Calculated properties

- HfTi3C3Si (R3m), +1% uniaxial strain along [0001], other dimensions held: PBEsol+DMFT largest lasting moment of a d shell in the paramagnet 0.071 μB, largest instantaneous moment of a d shell 1.532 μB, mass enhancement of the quasiparticles 1.082
- Rh5Ni (Cmmm): PBEsol+DMFT largest lasting moment of a d shell in the paramagnet 0.248 μB, largest instantaneous moment of a d shell 1.320 μB, mass enhancement of the quasiparticles 1.375